Calculated properties

Within r2SCAN+rVV10, VHf2Se4S2 (C2/m) is found to have an average nearest-neighbor distance around Se (CN = 3) of 2.621 Å and an average nearest-neighbor distance around S (CN = 3) of 2.485 Å. Ta_Ga in wurtzite GaAs (P63mc) (substituted fraction x = 1/24) was studied in r2SCAN50, where its computed widest band gap in the vicinity of the Fermi level equals 3.648 eV, its computed electronic gap between occupied and empty levels equals 3.648 eV, its total magnetic moment per cell equals 2 μB and its largest on-site spin moment equals 1.253 μB. As measured, undoped GaAs (F-43m) has a band gap of 1.43 eV (bulk). TaIrCu4 (F-43m) was studied in DFT-LDA, where its DOS within ~0.4 eV of E_F equals 0.374 states/eV per atom. Within r2SCAN meta-GGA, Co_Sn in fluorite-type PtSn2 (substituted fraction x = 1/16) is found to have a lattice parameter a of 6.431 Å, a mean distance between the dopant and its 4 nearest neighbours of 2.766 Å and a volumetric strain based on volume per atom of -2.498 %. Within r2SCAN+SOC, Sn substituting for Si (3-fold site) in La2CuSi2 (C2/m) (1 in 12) is found to have a DOS within ~0.4 eV of E_F of 0.579 states/eV per atom. Fe5CoNi4 (P4/m) was studied in DFT (PBEsol), where its formation enthalpy equals 0.0 eV/atom. NiTi2O5 (Cmcm) was studied in r2SCAN meta-GGA, where its total magnetic moment per atom equals 0.2 μB/atom. Neutral Va_O (site 2 of 3) in V2O5 (Fdd2) (periodic cell with 28 atoms) was studied in evGW0@PBEsol, where its computed electronic gap between occupied and empty levels equals 3.324 eV.